First-principles data

With SCAN+rVV10, we obtain for ZnPtMg2 [Fm-3m] a density of states within about 0.2 eV of the Fermi level of 0.271 states/eV per atom and a mean Fermi velocity of 11.58 10⁵ m/s.

Calculations on Si3C [Imm2] with DFT (LDA) yield a density of states within about 0.2 eV of the Fermi level of 0.124 states/eV per atom.

Calculations on AlRu2Nb [Fm-3m] (uniaxially strained by +1.6% along [001], zero transverse strain) with r²SCAN+SOC yield a density of states within about 0.2 eV of the Fermi level of 0.042 states/eV per atom, an energy relative to the unstrained cell of 4.919 meV/atom and a uniaxial stress, positive in tension of 6.643 GPa.

With r²SCAN-L, we obtain for Zn3Zr4Ta [P4/mmm] a density of states within about 0.2 eV of the Fermi level of 0.832 states/eV per atom.